Computed values

formula	space group	case	theory	result
Pt₈MoHf	P1̄	+2.4% uniaxial strain along [001]	PBEsol	longest distance from Mo to its first shell of neighbours 2.819 Å; mean transverse strain -0.763 %
MoWO₆	P2₁/m	-3% uniaxial strain along [001]	rev-vdW-DF2	longest distance from Mo to its first shell of neighbours 2.109 Å; mean transverse strain 0.233 %
W2MoSi6	C222	+1.6% biaxial strain in the (100) plane	PBE	longest distance from Mo to its first shell of neighbours 2.743 Å; strain normal to the (100) plane -0.772 %
W3MoSi8	C2/m	-1.5% biaxial strain in the (001) plane	PBEsol	longest distance from Mo to its first shell of neighbours 2.606 Å; strain normal to the (001) plane 0.572 %
MoWN₂	Pmc2₁	-1.5% biaxial strain in the (100) plane	r2SCAN	longest distance from Mo to its first shell of neighbours 2.204 Å; strain normal to the (100) plane 1.028 %
Al₆Cu₂Mo₂Ta	Cm	-1.6% biaxial strain in the (001) plane	PBE	longest distance from Mo to its first shell of neighbours 2.904 Å; strain normal to the (001) plane 1.619 %
Mo₃WS₈	Pmm2	+0.8% biaxial strain in the (001) plane	PBE+D3(BJ)	longest distance from Mo to its first shell of neighbours 2.406 Å; strain normal to the (001) plane -0.219 %